{"compound": "m-ZrO2", "method": "DFT-r2SCAN", "nearest-neighbour bond length d(Zr–O) [Å]": 2.05}
{"compound": "Ca2PO3N", "space_group": "Pnma, No. 62", "method": "DFT-r2SCAN", "nearest-neighbour bond length d(P–O) [Å]": 1.56, "nearest-neighbour bond length d(P–N) [Å]": 1.57, "nearest-neighbour bond length d(Ca–O) [Å]": 2.23}
{"compound": "LiSr2Fe2N3", "space_group": "C2/c", "method": "DFT-r2SCAN", "nearest-neighbour bond length d(Fe–N) [Å]": 1.86, "nearest-neighbour bond length d(Li–N) [Å]": 1.98, "nearest-neighbour bond length d(Sr–N) [Å]": 2.57}
{"compound": "BaCO3", "space_group": "R3m, No. 160", "method": "DFT-r2SCAN", "nearest-neighbour bond length d(C–O) [Å]": 1.29, "nearest-neighbour bond length d(Ba–O) [Å]": 2.74}
{"compound": "CrPSeS3", "space_group": "C2/m", "method": "r²SCAN+rVV10", "nearest-neighbour bond length d(P–S) [Å]": 2.02, "nearest-neighbour bond length d(P–Se) [Å]": 2.26, "nearest-neighbour bond length d(Cr–S) [Å]": 2.39}
{"compound": "W2CuLi2O8", "space_group": "P-1, No. 2", "method": "DFT-r2SCAN", "nearest-neighbour bond length d(W–O) [Å]": 1.78, "nearest-neighbour bond length d(Cu–O) [Å]": 1.91, "nearest-neighbour bond length d(Li–O) [Å]": 1.99}
{"compound": "Be2CaN2", "space_group": "I4/mcm, No. 140", "method": "DFT-r2SCAN", "nearest-neighbour bond length d(Be–N) [Å]": 1.60, "nearest-neighbour bond length d(Ca–N) [Å]": 2.67}
{"compound": "TeSe2", "space_group": "P-3m1, No. 164", "method": "r²SCAN+rVV10", "nearest-neighbour bond length d(Te–Se) [Å]": 2.82}
{"compound": "melilite-type ZnSr2Ge2OS6", "method": "DFT-r2SCAN", "nearest-neighbour bond length d(Ge–O) [Å]": 1.84, "nearest-neighbour bond length d(Ge–S) [Å]": 2.15, "nearest-neighbour bond length d(Zn–S) [Å]": 2.32, "nearest-neighbour bond length d(Sr–O) [Å]": 2.84}
{"compound": "MoCa2O5", "space_group": "C2, No. 5", "method": "DFT-r2SCAN", "nearest-neighbour bond length d(Mo–O) [Å]": 1.77, "nearest-neighbour bond length d(Ca–O) [Å]": 2.27}
{"compound": "La2B3Br", "space_group": "P-6m2, No. 187", "method": "DFT-r2SCAN", "nearest-neighbour B–B distance [Å]": 1.66, "nearest-neighbour bond length d(La–B) [Å]": 2.71, "nearest-neighbour bond length d(La–Br) [Å]": 3.26}
{"compound": "SnPt2Se6", "space_group": "C2/m, No. 12", "method": "r²SCAN+rVV10", "nearest-neighbour bond length d(Pt–Se) [Å]": 2.50, "nearest-neighbour bond length d(Sn–Se) [Å]": 2.69}
{"compound": "NiCaOTe", "space_group": "P2_1/m, No. 11", "method": "DFT-r2SCAN", "nearest-neighbour bond length d(Ni–O) [Å]": 1.95, "nearest-neighbour bond length d(Ca–O) [Å]": 2.27, "nearest-neighbour bond length d(Ni–Te) [Å]": 2.55}
{"compound": "CrAuSe2", "space_group": "R-3m, No. 166", "method": "DFT-r2SCAN", "nearest-neighbour bond length d(Au–Se) [Å]": 2.41, "nearest-neighbour bond length d(Cr–Se) [Å]": 2.53}
{"compound": "NpTe3", "space_group": "Cmcm, No. 63", "method": "r²SCAN+rVV10", "nearest-neighbour Te–Te distance [Å]": 3.08, "nearest-neighbour bond length d(Np–Te) [Å]": 3.21}
{"compound": "double perovskite CaBa2TeO6", "method": "DFT-r2SCAN", "nearest-neighbour bond length d(Te–O) [Å]": 1.93, "nearest-neighbour bond length d(Ca–O) [Å]": 2.27, "nearest-neighbour bond length d(Ba–O) [Å]": 2.98}